{"compound": "HCOOH* → COOH* + H* step on the (0001) facet of Ru precovered with 0.6 p-cymene per nm²", "system": "1.59 nm² cell, cymene: p-cymene", "method": "optB88-vdW//rev-vdW-DF2", "remark": "the same calculation in rev-vdW-DF2 missed its lab check on clean surfaces' barriers; the clean surface's cell may differ in width", "energy of the transition state less that on the clean surface, both relative to the gas [eV]": 0.04}
{"compound": "surface reaction (CH₃)₃CNH₂* → CH₃C(CH₂)(CH₃)NH₂* + H* over Mo(110) in the presence of 2.3 adsorbed acac groups per nm²", "system": "1.75 nm² cell, acac: acetylacetonate", "method": "rev-vdW-DF2", "remark": "this method missed its lab check on clean surfaces' barriers; the layer has a lower arrangement that the search missed; the clean surface's cell may differ in width", "energy of the transition state less that on the clean surface, both relative to the gas [eV]": 0.53}
{"compound": "reaction Ir(CH2CHCHCH2)(Cp)* → Ir(cyclo[CCHCHCHCH])(CH2CHCHCH2)* + H* on Ir(111) precovered with 1.9 (Cp) per nm²", "system": "1.61 nm² cell", "method": "RPBE//rev-vdW-DF2", "remark": "the layer has a lower arrangement that the search missed; it binds differently on the clean surface", "energy of the transition state less that on the clean surface, both relative to the gas [eV]": 0.27}
{"compound": "surface reaction HCOOH* → CHOH* + O* over Rh(111) in the presence of 1.3 adsorbed acac groups per nm²", "system": "1.57 nm² cell, acac: acetylacetonate", "method": "RPBE//rev-vdW-DF2", "remark": "the barrier may be too high, as the path starts above the reactants' lowest state; the clean surface's value is doubtful; the clean surface's cell may differ in width", "energy of the transition state less that on the clean surface, both relative to the gas [eV]": 0.01}